DFT results

## CsKMnCl4Br2 (I-4m2)
WC results
remark: doubtful: it includes the strain energy of another functional's geometry
mixing enthalpy with respect to I4/mmm K<sub>2</sub>MnCl<sub>4</sub>Br<sub>2</sub> and I4/mmm Cs<sub>2</sub>MnCl<sub>4</sub>Br<sub>2</sub>: 5.474 meV per atom